Within PBEsol on r2SCAN+rVV10 geometries, the 8-formula-unit SrHfO3 perovskite supercell with 1 C substituted for Hf (zero-stress equilibrium, P1 structure, pseudocubic a ≤ b ≤ c) (remark: this method missed its lab check) is found to have an optical permittivity along a of 4.18, an optical permittivity along b of 4.19 and an optical permittivity along c of 4.23.
a (001) superlattice composed of the perovskites BaTiO3 and BaSnO3 (2 and 2 cation planes in turn, stress-free, space group Amm2, pseudocubic axes a ≤ b) was studied in PBEsol on r2SCAN+rVV10 geometries (remark: this method missed its lab check), where its optical permittivity along a equals 5.11, its optical permittivity along b equals 5.11 and its optical permittivity along c equals 5.32.